Computed values

With rSCAN, we obtain for triclinic HfO8SnZr2 (space group P-1) (remark: doubtful: it includes the strain energy of another functional's geometry) a formation enthalpy of -3.3 eV per atom.
Calculations on a (010)-oriented surface of orthorhombic CdSSeZn (space group Pmc21) (d_slab = 7.0 Å) with HSE06@PBE yield an ionization energy of 6.4 eV.